First-principles data

DFT (r2SCAN) gives the (100) surface of CsBiNb2O7 [Pmc21] (ending in half a plane of Cs over O) a tensile surface stress τ averaged over in-plane directions of -0.1 N/m.